Relaxed structures from a DFT study of these cases:
- MoO2Cl2 adsorbed on a full inhibitor layer of bis(dimethylamino)dimethylsilane (bound by SiMe2(NMe2)2 + H* → SiC4H12N* + C2H7N; 2.0 per nm²) on amorphous MoO3 with 4.1 OH per nm² (a model of molybdenum's native oxide)
- the reaction O-H* + MoO2Cl2 → O-MoO2Cl* + HCl at a full inhibitor layer of bis(dimethylamino)dimethylsilane (bound by SiMe2(NMe2)2 + H* → SiC4H12N* + C2H7N; 2.0 per nm²) on amorphous MoO3 with 4.1 OH per nm² (a model of molybdenum's native oxide)
- the reaction O-[C4H12NSi]* + MoO2Cl2 → O-MoOCl2(O[C4H12NSi])* at a full inhibitor layer of bis(dimethylamino)dimethylsilane (bound by SiMe2(NMe2)2 + H* → SiC4H12N* + C2H7N; 2.0 per nm²) on amorphous MoO3 with 4.1 OH per nm² (a model of molybdenum's native oxide)
- MoO2Cl2 adsorbed on a full inhibitor layer of bis(dimethylamino)dimethylsilane (bound by SiMe2(NMe2)2 + H* → SiC4H12N* + C2H7N; 2.0 per nm²), less one molecule per cell, on amorphous MoO3 with 4.1 OH per nm² (a model of molybdenum's native oxide)
- the reaction O-H* + MoO2Cl2 → O-MoO2Cl* + HCl at a full inhibitor layer of bis(dimethylamino)dimethylsilane (bound by SiMe2(NMe2)2 + H* → SiC4H12N* + C2H7N; 2.0 per nm²), less one molecule per cell, on amorphous MoO3 with 4.1 OH per nm² (a model of molybdenum's native oxide)
- the reaction O-[C4H12NSi]* + MoO2Cl2 → O-MoO2Cl* + [C4H12NSi]Cl at a full inhibitor layer of bis(dimethylamino)dimethylsilane (bound by SiMe2(NMe2)2 + H* → SiC4H12N* + C2H7N; 2.0 per nm²), less one molecule per cell, on amorphous MoO3 with 4.1 OH per nm² (a model of molybdenum's native oxide)

They can include metastable forms and reference structures, such as a clean host or a free molecule. Learned potentials proposed many of the starting structures, and made any amorphous part.

A slab (C12Cl2H39Mo25N3O77Si3), relaxed in r2SCAN+rVV10 with the first 43 atoms held:
161
Lattice="13 0 0 -6.5 11.2583 0 0 0 30" pbc="T T F"
O -2.151 4.494 6
O -0.95 9.185 7.229
O 8.567 1.091 7.396
Mo -2.117 4.834 7.626
O -1.539 6.527 7.747
O 6.435 5.624 7.984
O 9.152 5.327 8.115
O -0.499 4.087 8.322
O 10.257 3.019 8.43
O 5.813 8.746 8.506
O 2.169 2.164 8.592
O 3.189 4.625 8.637
Mo -1.074 8.255 8.609
O 0.763 7.199 8.722
Mo 8.963 1.84 8.828
O 2.924 8.847 8.979
O 7.749 3.328 9.081
Mo 7.602 5.463 9.164
O -2.623 8.65 9.317
O 4.824 2.537 9.488
Mo 2.947 3.269 9.6
O 0.022 9.267 9.84
O 9.829 0.616 9.915
O -0.38 1.605 9.937
O 7.693 7.056 9.885
Mo 1.635 8.255 9.87
Mo -0.291 3.282 9.985
O -5.095 9.765 10.029
O 7.378 1.193 10.089
Mo 6.277 8.704 10.109
O -2.503 11.09 10.23
Mo 6.331 2.698 10.397
O 1.331 3.843 10.587
O 6.424 4.612 10.554
O -1.199 6.78 10.633
O 5.244 7.024 10.683
O 5.21 9.742 10.908
Mo -3.538 9.984 10.949
O 9.081 5.018 10.977
O -1.529 3.874 11.064
O 2.178 7.141 11.236
O 3.85 4.557 11.278
O 2.118 9.838 11.312
O 3.039 2.057 11.458
Mo 9.028 0.252 11.618
O 9.06 2.45 11.718
Mo 4.9 5.766 11.885
O -2.724 8.58 11.96
O 5.975 2.442 12.058
Mo 9.653 4.043 12.298
Mo -1.518 7.227 12.258
O 7.184 8.271 12.364
O -4.082 10.906 12.353
O 10.322 0.197 12.667
O 7.528 0.488 12.834
O 0.156 7.717 12.775
O -2.146 5.742 12.935
Mo 2.745 1.702 13.139
O 0.876 2.109 13.064
O 6.126 5.106 13.053
O 3.919 6.679 13.081
Mo 1.955 7.085 13.21
O 11.065 3.111 13.518
O 4.586 0.718 13.591
O 8.572 4.411 13.617
O 3.38 3.063 13.899
O 1.515 5.612 13.893
Mo 6.292 1.167 13.966
Mo 7.128 8.365 14.099
Mo -0.533 2.314 14.279
O -1.9 8.028 14.377
O 2.209 8.248 14.447
O 6.614 2.857 14.615
O 5.744 9.32 14.609
O 7.035 6.715 14.791
O -4.398 9.048 14.803
O 2.185 0.747 14.913
O 11.997 0.751 14.907
Mo 6.704 4.743 14.878
H -2.235 10.74 14.918
H 2.899 9.555 14.96
O 6.599 0.252 15.342
O 3.352 10.364 15.338
O -0.017 3.25 15.584
O 5.208 4.902 15.597
O -2.451 10.378 15.8
Mo -2.586 8.293 15.937
O 7.834 4.751 16.331
O -3.512 6.849 16.278
Mo 4.93 10.417 16.252
Mo -4.33 11.041 16.428
H 2.405 6.076 16.496
O -6.065 10.643 16.627
H 4.699 2.145 16.658
H 1.415 9.683 16.902
H 2.613 7.752 17.016
O -1.171 8.127 17.031
O 4.869 9.015 17.173
H 6.306 2.598 17.259
H 0.639 4.735 17.414
C 2.361 6.752 17.358
O -3.769 9.313 17.376
O 11.027 0.441 17.471
C 5.368 2.095 17.527
H 3.406 3.884 17.539
O 2.484 0.894 17.65
H 5.583 1.044 17.717
H -4.449 8.736 17.805
Mo 8.423 5.779 17.891
C 1.03 9.633 17.921
N 1.047 6.723 17.975
H 4.854 4.743 18.083
H 3.135 6.444 18.071
H 0.394 10.509 18.055
Si 0.064 8.081 18.208
C 0.59 5.382 18.296
O 7.815 7.339 18.269
H -0.908 3.039 18.404
C 4.113 3.987 18.371
O -3.033 5.558 18.549
H -0.443 5.396 18.643
H 1.875 9.701 18.611
H 0.423 1.921 18.662
N 4.718 2.706 18.665
H 9.279 2.395 19.031
Si 11.2 0.896 19.106
C -0.54 2.247 19.059
O 7.403 4.773 19.091
H 1.206 4.929 19.084
H 3.565 4.358 19.237
H 8.731 0.746 19.317
H 6.668 9.422 19.397
C 9.502 1.474 19.576
H -5.755 11.09 19.599
C -0.885 8.007 19.797
H -1.649 8.785 19.822
H -2.014 11.112 19.795
H -1.393 7.048 19.909
H 6.236 0.068 19.965
H 4.261 8.915 19.988
C 6.574 10.332 20.005
N 5.202 10.816 20.03
H -0.385 2.672 20.054
Si 5.003 2.196 20.264
C 5.266 0.37 20.36
H 9.433 1.695 20.642
C 4.282 9.837 20.584
H 3.271 10.243 20.634
H -0.223 8.148 20.655
O 6.473 2.905 20.751
Mo 7.249 4.54 21.009
Cl 6.542 6.738 20.981
H 6.908 10.088 21.02
H 2.721 2.456 21.108
H 5.215 0.032 21.397
C 3.703 2.819 21.423
O 8.87 4.391 21.353
H 3.663 3.908 21.483
H 4.585 9.568 21.602
H 3.897 2.452 22.433
Cl 6.427 4.511 23.194

A slab (C8Cl2H28Mo25N2O77Si2), relaxed in r2SCAN+rVV10 with the first 43 atoms held:
144
Lattice="13 0 0 -6.5 11.2583 0 0 0 30" pbc="T T F"
O -2.151 4.494 6
O -0.95 9.185 7.229
O 8.567 1.091 7.396
Mo -2.117 4.834 7.626
O -1.539 6.527 7.747
O 6.435 5.624 7.984
O 9.152 5.327 8.115
O -0.499 4.087 8.322
O 10.257 3.019 8.43
O 5.813 8.746 8.506
O 2.169 2.164 8.592
O 3.189 4.625 8.637
Mo -1.074 8.255 8.609
O 0.763 7.199 8.722
Mo 8.963 1.84 8.828
O 2.924 8.847 8.979
O 7.749 3.328 9.081
Mo 7.602 5.463 9.164
O -2.623 8.65 9.317
O 4.824 2.537 9.488
Mo 2.947 3.269 9.6
O 0.022 9.267 9.84
O 9.829 0.616 9.915
O -0.38 1.605 9.937
O 7.693 7.056 9.885
Mo 1.635 8.255 9.87
Mo -0.291 3.282 9.985
O -5.095 9.765 10.029
O 7.378 1.193 10.089
Mo 6.277 8.704 10.109
O -2.503 11.09 10.23
Mo 6.331 2.698 10.397
O 1.331 3.843 10.587
O 6.424 4.612 10.554
O -1.199 6.78 10.633
O 5.244 7.024 10.683
O 5.21 9.742 10.908
Mo -3.538 9.984 10.949
O 9.081 5.018 10.977
O -1.529 3.874 11.064
O 2.178 7.141 11.236
O 3.85 4.557 11.278
O 2.118 9.838 11.312
O 3.035 2.059 11.479
Mo 9.02 0.256 11.624
O 9.066 2.452 11.708
Mo 4.896 5.769 11.883
O -2.725 8.577 11.957
O 5.972 2.445 12.056
Mo 9.659 4.043 12.294
Mo -1.509 7.235 12.256
O 7.234 8.267 12.323
O -4.08 10.901 12.358
O 10.319 0.201 12.666
O 0.177 7.73 12.738
O 7.535 0.517 12.861
O -2.141 5.754 12.944
O 6.131 5.119 13.043
O 0.886 2.052 13.136
O 3.913 6.676 13.084
Mo 2.761 1.683 13.156
Mo 1.95 7.075 13.206
O 11.074 3.087 13.517
O 4.591 0.71 13.605
O 8.58 4.401 13.615
O 3.37 3.05 13.922
O 1.485 5.594 13.854
Mo 6.287 1.191 13.993
Mo 7.177 8.376 14.056
Mo -0.544 2.3 14.321
O -1.774 8.084 14.352
O 2.188 8.219 14.468
O 5.77 9.319 14.528
O 6.553 2.898 14.619
O 7.121 6.726 14.758
O -4.367 9.099 14.76
Mo 6.7 4.782 14.87
O 2.235 0.678 14.97
O 11.989 0.75 14.993
H 2.865 9.523 14.965
H -2.13 10.657 14.976
O 3.341 10.335 15.321
O 6.603 0.288 15.371
O -0.045 3.281 15.599
O 5.224 5.035 15.594
O -2.374 10.28 15.841
Mo -2.413 8.188 15.953
O -3.317 6.721 16.12
Mo 4.922 10.315 16.218
O 7.845 4.704 16.313
H 2.272 5.703 16.365
Mo -4.301 10.849 16.372
O -6.025 10.506 16.593
H 2.639 7.379 16.813
H 1.401 9.52 16.887
O -1.01 7.887 17.042
O 4.88 8.846 17.028
Cl 4.486 2.642 17.244
C 2.4 6.394 17.206
O -3.727 9.082 17.3
H -1.784 5.611 17.425
O 11.086 0.227 17.554
O 2.578 0.6 17.712
H -4.337 8.443 17.738
H 0.707 4.397 17.793
Mo 8.783 5.363 17.839
H 3.257 6.044 17.794
C 1.189 9.371 17.946
O -2.359 5.072 17.987
N 1.206 6.435 18.039
Si 0.239 7.813 18.244
H 0.6 10.228 18.282
O 8.205 6.879 18.385
H 2.138 9.356 18.486
H 0.47 1.689 18.601
C 0.893 5.125 18.59
H -0.889 2.807 18.72
O 8.292 4.26 19.008
O -1.865 10.871 19.047
Mo 4.239 1.256 19.09
Si 11.349 0.561 19.221
C -0.419 1.937 19.184
H 1.736 4.754 19.188
H 0.015 5.166 19.232
H 6.973 9.161 19.269
H 9.351 1.97 19.358
H 8.913 0.291 19.634
H -5.536 10.843 19.591
C 9.675 1.044 19.839
C -0.733 7.743 19.816
H -1.394 6.875 19.853
H 4.622 8.474 19.861
H -1.349 8.641 19.894
C 6.835 10.023 19.936
N 5.439 10.423 19.995
O 2.988 1.518 20.187
Cl 6.038 2.125 20.163
H -0.094 2.212 20.19
C 4.581 9.365 20.5
H 3.546 9.701 20.559
H -0.07 7.701 20.683
H 9.698 1.222 20.916
H 7.186 9.726 20.931
H 4.897 9.071 21.507

A slab (C8Cl2H28Mo25N2O77Si2), relaxed in r2SCAN+rVV10 with the first 43 atoms held:
144
Lattice="13 0 0 -6.5 11.2583 0 0 0 30" pbc="T T F"
O -2.151 4.494 6
O -0.95 9.185 7.229
O 8.567 1.091 7.396
Mo -2.117 4.834 7.626
O -1.539 6.527 7.747
O 6.435 5.624 7.984
O 9.152 5.327 8.115
O -0.499 4.087 8.322
O 10.257 3.019 8.43
O 5.813 8.746 8.506
O 2.169 2.164 8.592
O 3.189 4.625 8.637
Mo -1.074 8.255 8.609
O 0.763 7.199 8.722
Mo 8.963 1.84 8.828
O 2.924 8.847 8.979
O 7.749 3.328 9.081
Mo 7.602 5.463 9.164
O -2.623 8.65 9.317
O 4.824 2.537 9.488
Mo 2.947 3.269 9.6
O 0.022 9.267 9.84
O 9.829 0.616 9.915
O -0.38 1.605 9.937
O 7.693 7.056 9.885
Mo 1.635 8.255 9.87
Mo -0.291 3.282 9.985
O -5.095 9.765 10.029
O 7.378 1.193 10.089
Mo 6.277 8.704 10.109
O -2.503 11.09 10.23
Mo 6.331 2.698 10.397
O 1.331 3.843 10.587
O 6.424 4.612 10.554
O -1.199 6.78 10.633
O 5.244 7.024 10.683
O 5.21 9.742 10.908
Mo -3.538 9.984 10.949
O 9.081 5.018 10.977
O -1.529 3.874 11.064
O 2.178 7.141 11.236
O 3.85 4.557 11.278
O 2.118 9.838 11.312
O 3.028 2.06 11.472
Mo 9.031 0.252 11.619
O 9.062 2.45 11.709
Mo 4.9 5.764 11.884
O -2.726 8.578 11.959
O 5.968 2.443 12.056
Mo 9.65 4.042 12.298
Mo -1.513 7.231 12.257
O 7.194 8.253 12.36
O -4.083 10.903 12.356
O 10.318 0.198 12.677
O 7.523 0.504 12.809
O 0.17 7.717 12.755
O -2.151 5.753 12.942
O 0.884 2.101 13.132
O 6.102 5.081 13.068
O 3.921 6.679 13.078
Mo 2.749 1.697 13.152
Mo 1.954 7.079 13.209
O 11.061 3.103 13.514
O 4.581 0.701 13.594
O 8.562 4.406 13.608
O 3.398 3.052 13.906
O 1.509 5.601 13.876
Mo 6.289 1.157 13.959
Mo 7.156 8.355 14.095
Mo -0.547 2.336 14.323
O -1.811 8.073 14.358
O 2.208 8.231 14.456
O 6.592 2.844 14.626
O 5.81 9.367 14.598
O 7.009 6.711 14.79
O -4.347 9.016 14.78
Mo 6.672 4.733 14.887
O 2.214 0.725 14.962
O 11.99 0.784 14.989
H 2.908 9.513 14.98
H -2.197 10.738 14.964
O 6.622 0.197 15.294
O 3.37 10.325 15.349
O -0.075 3.319 15.606
O 5.204 4.892 15.656
O -2.426 10.355 15.833
Mo -2.54 8.266 15.91
O -3.415 6.794 16.178
O 7.844 4.723 16.305
Mo 4.942 10.386 16.262
Mo -4.293 11.008 16.453
H 2.014 6.055 16.571
O -6.027 10.661 16.672
H 1.257 9.785 16.85
H 2.453 7.72 16.995
O -1.163 8.071 17.072
O 4.938 8.946 17.122
O 2.646 3.508 17.188
O -3.793 9.22 17.346
C 2.195 6.745 17.403
O 11.008 0.34 17.535
Cl 5.508 1.867 17.588
O 2.615 0.836 17.698
H -1.996 5.946 17.745
H -4.477 8.624 17.722
Mo 8.575 5.532 17.884
C 0.982 9.733 17.904
H 3.058 6.375 17.966
H 0.486 4.805 18.106
H 0.393 10.627 18.123
O -2.583 5.379 18.267
N 1.031 6.84 18.277
O 7.878 7.041 18.283
Si 0.026 8.204 18.302
H 0.285 2.014 18.439
Mo 3.735 3.049 18.377
H -1.129 3.06 18.505
H 1.9 9.763 18.496
O 4.464 4.484 18.846
C 0.682 5.563 18.873
C -0.608 2.25 19.021
O 8.008 4.454 19.043
Si 11.238 0.815 19.163
H 9.166 2.121 19.169
H 6.986 9.54 19.407
H 1.509 5.199 19.495
H -0.2 5.651 19.508
H 0.891 0.002 19.61
H 8.822 0.469 19.661
C 9.546 1.278 19.752
C -0.999 8.305 19.843
H -1.647 9.183 19.787
H -0.294 2.615 20.001
H -1.641 7.432 19.973
H 4.681 8.776 19.993
C 6.803 10.437 20.015
N 5.39 10.773 20.047
Cl 2.778 2.365 20.325
C 4.58 9.693 20.587
H 3.527 9.973 20.61
H -0.371 8.4 20.731
H 9.579 1.592 20.798
H -5.833 10.229 21.029
H 4.888 9.465 21.614

A slab (C8H28Mo24N2O75Si2), relaxed in r2SCAN+rVV10 with the first 43 atoms held:
139
Lattice="13 0 0 -6.5 11.2583 0 0 0 30" pbc="T T F"
O -2.151 4.494 6
O -0.95 9.185 7.229
O 8.567 1.091 7.396
Mo -2.117 4.834 7.626
O -1.539 6.527 7.747
O 6.435 5.624 7.984
O 9.152 5.327 8.115
O -0.499 4.087 8.322
O 10.257 3.019 8.43
O 5.813 8.746 8.506
O 2.169 2.164 8.592
O 3.189 4.625 8.637
Mo -1.074 8.255 8.609
O 0.763 7.199 8.722
Mo 8.963 1.84 8.828
O 2.924 8.847 8.979
O 7.749 3.328 9.081
Mo 7.602 5.463 9.164
O -2.623 8.65 9.317
O 4.824 2.537 9.488
Mo 2.947 3.269 9.6
O 0.022 9.267 9.84
O 9.829 0.616 9.915
O -0.38 1.605 9.937
O 7.693 7.056 9.885
Mo 1.635 8.255 9.87
Mo -0.291 3.282 9.985
O -5.095 9.765 10.029
O 7.378 1.193 10.089
Mo 6.277 8.704 10.109
O -2.503 11.09 10.23
Mo 6.331 2.698 10.397
O 1.331 3.843 10.587
O 6.424 4.612 10.554
O -1.199 6.78 10.633
O 5.244 7.024 10.683
O 5.21 9.742 10.908
Mo -3.538 9.984 10.949
O 9.081 5.018 10.977
O -1.529 3.874 11.064
O 2.178 7.141 11.236
O 3.85 4.557 11.278
O 2.118 9.838 11.312
O 3.031 2.056 11.463
Mo 9.03 0.253 11.622
O 9.069 2.447 11.705
Mo 4.897 5.767 11.884
O -2.722 8.58 11.962
O 5.979 2.445 12.059
Mo 9.653 4.04 12.295
Mo -1.516 7.23 12.258
O 7.22 8.267 12.341
O -4.082 10.905 12.353
O 10.326 0.196 12.668
O 7.539 0.506 12.847
O 0.167 7.723 12.756
O -2.152 5.75 12.939
Mo 2.744 1.699 13.146
O 0.877 2.106 13.098
O 6.102 5.089 13.068
O 3.918 6.682 13.077
Mo 1.951 7.089 13.206
O 11.063 3.107 13.521
O 4.591 0.712 13.59
O 8.562 4.393 13.605
O 3.385 3.059 13.899
O 1.509 5.612 13.881
Mo 6.29 1.175 13.976
Mo 7.181 8.364 14.077
Mo -0.537 2.33 14.307
O -1.821 8.053 14.368
O 2.21 8.247 14.448
O 6.568 2.868 14.642
O 5.815 9.352 14.583
O 7.052 6.717 14.768
O -4.333 9.017 14.773
O 2.203 0.726 14.921
Mo 6.69 4.755 14.882
H -2.201 10.736 14.937
O 11.998 0.779 14.97
H 2.925 9.53 14.959
O 6.597 0.26 15.349
O 3.399 10.332 15.331
O -0.036 3.298 15.595
O 5.237 4.947 15.672
O -2.418 10.369 15.815
Mo -2.488 8.28 15.942
Mo 4.971 10.365 16.25
O 7.894 4.744 16.28
O -3.365 6.816 16.263
H 2.128 6.026 16.425
Mo -4.292 11.013 16.427
O -6.029 10.618 16.644
H 1.436 9.751 16.882
H 2.617 7.643 16.959
O -1.058 8.157 17.029
O 4.922 8.924 17.11
C 2.306 6.659 17.301
O -3.759 9.239 17.35
O 11.049 0.329 17.531
O 2.548 0.852 17.652
H -4.453 8.648 17.712
H 0.35 4.816 17.755
Mo 8.566 5.598 17.861
H 3.135 6.221 17.868
C 1.142 9.662 17.928
N 1.12 6.749 18.143
Si 0.146 8.136 18.242
H 0.557 10.553 18.168
H -0.869 2.932 18.343
O 7.814 7.081 18.255
O -2.602 5.509 18.359
H 2.049 9.661 18.537
H 0.495 1.87 18.602
C 0.681 5.44 18.592
C -0.466 2.175 19.021
O 7.98 4.495 18.996
H -2.403 4.843 19.028
Si 11.32 0.784 19.145
H 1.507 4.92 19.091
H 9.295 2.175 19.166
H -0.138 5.535 19.305
H 6.935 9.408 19.375
H -5.558 11.098 19.578
H 8.902 0.544 19.669
C 9.656 1.327 19.754
C -0.846 8.187 19.808
H -1.436 9.106 19.828
H -1.544 7.352 19.869
H -0.281 2.634 19.995
H 4.603 8.772 19.983
C 6.812 10.309 19.99
N 5.421 10.726 20.045
C 4.563 9.686 20.588
H 3.527 10.022 20.636
H -0.204 8.173 20.691
H 9.705 1.641 20.799
H 7.176 10.076 20.997
H 4.879 9.43 21.606

A slab (C8Cl2H28Mo25N2O77Si2), relaxed in r2SCAN+rVV10 with the first 43 atoms held:
144
Lattice="13 0 0 -6.5 11.2583 0 0 0 30" pbc="T T F"
O -2.151 4.494 6
O -0.95 9.185 7.229
O 8.567 1.091 7.396
Mo -2.117 4.834 7.626
O -1.539 6.527 7.747
O 6.435 5.624 7.984
O 9.152 5.327 8.115
O -0.499 4.087 8.322
O 10.257 3.019 8.43
O 5.813 8.746 8.506
O 2.169 2.164 8.592
O 3.189 4.625 8.637
Mo -1.074 8.255 8.609
O 0.763 7.199 8.722
Mo 8.963 1.84 8.828
O 2.924 8.847 8.979
O 7.749 3.328 9.081
Mo 7.602 5.463 9.164
O -2.623 8.65 9.317
O 4.824 2.537 9.488
Mo 2.947 3.269 9.6
O 0.022 9.267 9.84
O 9.829 0.616 9.915
O -0.38 1.605 9.937
O 7.693 7.056 9.885
Mo 1.635 8.255 9.87
Mo -0.291 3.282 9.985
O -5.095 9.765 10.029
O 7.378 1.193 10.089
Mo 6.277 8.704 10.109
O -2.503 11.09 10.23
Mo 6.331 2.698 10.397
O 1.331 3.843 10.587
O 6.424 4.612 10.554
O -1.199 6.78 10.633
O 5.244 7.024 10.683
O 5.21 9.742 10.908
Mo -3.538 9.984 10.949
O 9.081 5.018 10.977
O -1.529 3.874 11.064
O 2.178 7.141 11.236
O 3.85 4.557 11.278
O 2.118 9.838 11.312
O 3.038 2.055 11.444
Mo 9.027 0.251 11.618
O 9.063 2.445 11.706
Mo 4.901 5.763 11.888
O -2.716 8.589 11.977
O 5.971 2.439 12.054
Mo 9.657 4.036 12.287
Mo -1.516 7.228 12.255
O -4.086 10.906 12.347
O 7.148 8.271 12.402
O 10.312 0.196 12.677
O 7.518 0.483 12.818
O 0.148 7.727 12.789
O -2.148 5.749 12.938
O 0.876 2.139 13.047
Mo 2.748 1.724 13.132
O 6.077 5.08 13.101
O 3.917 6.689 13.072
Mo 1.959 7.096 13.214
O 11.063 3.121 13.516
O 4.567 0.726 13.595
O 8.559 4.409 13.584
O 3.383 3.094 13.868
O 1.517 5.626 13.901
Mo 6.289 1.137 13.972
Mo 7.1 8.36 14.138
Mo -0.526 2.332 14.27
O -1.931 8.001 14.426
O 2.216 8.257 14.451
O 6.664 2.812 14.615
O 5.746 9.346 14.675
O 6.975 6.717 14.82
O -4.404 9.009 14.845
O 2.159 0.78 14.888
O 12.001 0.765 14.89
Mo 6.75 4.693 14.889
H -2.279 10.774 14.88
H 2.886 9.562 15.02
O 6.584 0.169 15.307
O 3.33 10.375 15.399
O -0.018 3.269 15.576
O 5.345 4.805 15.792
O -2.487 10.415 15.768
Mo -2.608 8.37 15.958
O 8.018 4.781 16.191
Mo 4.919 10.488 16.286
Mo -4.334 11.131 16.438
O -3.485 6.887 16.453
H 2.292 6.486 16.684
O -6.063 10.759 16.674
O -1.175 8.337 17.03
H 1.321 10.083 17.176
O 4.902 9.122 17.262
O 6.101 2.258 17.432
H 2.56 8.101 17.363
O -3.802 9.396 17.401
O 11.019 0.553 17.451
H 0.505 5.104 17.526
O 2.549 1.004 17.616
C 2.265 7.081 17.604
Mo 8.349 5.897 17.806
H -4.515 8.866 17.818
H -0.751 3.157 18.209
N 0.946 7.05 18.212
C 0.847 9.986 18.153
H 3.013 6.668 18.29
O 7.673 7.39 18.281
Si -0.074 8.397 18.345
H 0.171 10.837 18.269
C 0.462 5.7 18.446
H 0.506 1.976 18.539
O 6.998 4.773 18.578
Mo 5.875 3.303 18.739
H 9.398 2.703 18.804
O 9.668 5.502 18.805
H -0.57 5.71 18.8
C -0.434 2.384 18.913
Cl 3.708 3.904 18.886
H 1.622 10.053 18.922
Si 11.223 1.126 19.053
H 1.068 5.192 19.205
H 8.745 1.133 19.261
C 9.558 1.834 19.449
H 6.535 9.567 19.557
H -5.801 11.212 19.642
H -1.813 7.432 19.822
C -1.194 8.33 19.816
H -1.862 9.195 19.803
H -0.252 2.855 19.881
O 6.296 2.445 20.125
C 6.484 10.523 20.095
N 5.142 11.081 20.065
H 4.077 9.249 20.165
H -2.565 5.029 20.418
H 9.495 2.174 20.484
H -0.624 8.351 20.747
C 4.162 10.21 20.69
H 3.181 10.685 20.707
H 6.798 10.345 21.13
Cl -1.998 4.742 21.549
H 4.449 10.002 21.727

A slab (C8ClH27Mo25N2O77Si2), relaxed in r2SCAN+rVV10 with the first 43 atoms held:
142
Lattice="13 0 0 -6.5 11.2583 0 0 0 30" pbc="T T F"
O -2.151 4.494 6
O -0.95 9.185 7.229
O 8.567 1.091 7.396
Mo -2.117 4.834 7.626
O -1.539 6.527 7.747
O 6.435 5.624 7.984
O 9.152 5.327 8.115
O -0.499 4.087 8.322
O 10.257 3.019 8.43
O 5.813 8.746 8.506
O 2.169 2.164 8.592
O 3.189 4.625 8.637
Mo -1.074 8.255 8.609
O 0.763 7.199 8.722
Mo 8.963 1.84 8.828
O 2.924 8.847 8.979
O 7.749 3.328 9.081
Mo 7.602 5.463 9.164
O -2.623 8.65 9.317
O 4.824 2.537 9.488
Mo 2.947 3.269 9.6
O 0.022 9.267 9.84
O 9.829 0.616 9.915
O -0.38 1.605 9.937
O 7.693 7.056 9.885
Mo 1.635 8.255 9.87
Mo -0.291 3.282 9.985
O -5.095 9.765 10.029
O 7.378 1.193 10.089
Mo 6.277 8.704 10.109
O -2.503 11.09 10.23
Mo 6.331 2.698 10.397
O 1.331 3.843 10.587
O 6.424 4.612 10.554
O -1.199 6.78 10.633
O 5.244 7.024 10.683
O 5.21 9.742 10.908
Mo -3.538 9.984 10.949
O 9.081 5.018 10.977
O -1.529 3.874 11.064
O 2.178 7.141 11.236
O 3.85 4.557 11.278
O 2.118 9.838 11.312
O 3.039 2.055 11.444
Mo 9.027 0.251 11.618
O 9.067 2.444 11.704
Mo 4.904 5.761 11.889
O -2.717 8.588 11.975
O 5.972 2.44 12.055
Mo 9.661 4.036 12.285
Mo -1.515 7.23 12.254
O -4.085 10.907 12.348
O 7.15 8.27 12.403
O 10.313 0.195 12.677
O 7.519 0.485 12.819
O 0.151 7.727 12.787
O -2.146 5.75 12.938
O 0.879 2.139 13.047
Mo 2.751 1.724 13.132
O 6.08 5.082 13.102
O 3.917 6.687 13.073
Mo 1.961 7.095 13.214
O 11.068 3.119 13.516
O 4.568 0.728 13.596
O 8.562 4.404 13.583
O 3.385 3.096 13.866
O 1.514 5.627 13.901
Mo 6.291 1.139 13.973
Mo 7.102 8.359 14.138
Mo -0.523 2.325 14.27
O -1.926 8.012 14.418
O 2.214 8.258 14.45
O 6.663 2.812 14.617
O 5.743 9.338 14.678
O 6.985 6.716 14.82
O -4.404 9.016 14.84
O 2.161 0.785 14.893
O 12.003 0.755 14.88
Mo 6.759 4.693 14.895
H -2.277 10.783 14.88
H 2.879 9.557 15.017
O 6.586 0.17 15.307
O 3.329 10.368 15.398
O -0.017 3.254 15.583
O 5.353 4.808 15.797
O -2.485 10.421 15.767
Mo -2.605 8.376 15.951
O 8.024 4.777 16.191
Mo 4.919 10.482 16.279
O -3.487 6.895 16.432
Mo -4.334 11.131 16.44
H 2.293 6.493 16.657
O -6.062 10.751 16.672
O -1.174 8.331 17.026
H 1.323 10.073 17.179
O 4.897 9.124 17.266
O 11.024 0.559 17.439
H 2.568 8.096 17.36
O -3.795 9.399 17.398
O 6.15 2.251 17.463
H 0.489 5.11 17.473
O 2.54 1.002 17.622
C 2.27 7.074 17.587
Mo 8.36 5.91 17.809
H -4.502 8.861 17.819
H -0.717 3.129 18.192
N 0.952 7.038 18.198
C 0.845 9.975 18.154
H 3.018 6.648 18.264
O 7.699 7.413 18.292
Si -0.071 8.382 18.336
H 0.165 10.823 18.264
C 0.464 5.685 18.407
H 0.522 1.965 18.63
O 7.003 4.787 18.588
H 9.409 2.722 18.788
Mo 5.899 3.31 18.753
O 9.681 5.525 18.787
H -0.563 5.691 18.775
C -0.441 2.379 18.936
Cl 3.722 3.889 18.872
H 1.615 10.046 18.926
Si 11.211 1.12 19.041
H 1.084 5.157 19.14
H 8.732 1.153 19.213
C 9.549 1.844 19.423
H 6.48 9.539 19.558
H -5.829 11.17 19.645
H -1.78 7.388 19.832
C -1.186 8.303 19.812
H -1.879 9.148 19.79
H -0.311 2.879 19.899
H 4.02 9.256 20.147
C 6.443 10.495 20.095
N 5.109 11.075 20.062
O 6.312 2.476 20.158
H 9.467 2.17 20.461
H -0.61 8.358 20.738
C 4.113 10.214 20.675
H 3.139 10.702 20.685
H 6.75 10.312 21.132
H 4.389 9.999 21.714
